First-principles data

When a Hf atom (in C4H13HfN2O; bonded to O and 2 N, and to 2 O of the surface) of the adsorbed product of the step O-Hf(NMe2)3* + H2O → O-Hf(NMe2)2(OH)* + HNMe2 (earlier: Hf(NMe2)4 binds at O-H and loses NMe2 as HNMe2) on hydroxylated monoclinic HfO2 (-111) facet with 2.3 terminal OH and 2.3 μ-OH groups per nm² (adsorbate coverage of 0.76 per nm²) is calculated with r2SCAN on r2SCAN+rVV10 geometries (remark: the product may have lower forms), the Bader charge of Hf (ground state) is 2.48 e, the Bader charge of Hf (with the core hole, counting its charge) is 2.58 e and the adsorbate's gain of Bader electrons with the core hole (which overstates the charge transfer) is 0.40.